Computed values

Calculations on a slab of Pca2_1 HfO₂(001) in contact on both sides with the Si face of short-circuited CoSi₂(001) electrodes (film thickness 8 cation planes, fluorite-structured CoSi₂ strained in-plane to match the film, atomically sharp interfaces, single-domain state, P measured from cubic fluorite) with PBEsol on r2SCAN+rVV10 geometries (remark: the same calculation in r2SCAN+rVV10 missed its lab check; the electrode is strained by up to 5.6%; includes any change in the interface's bonding) yield a Φn(P away from electrode) − Φn(P toward electrode) of 0.08 eV.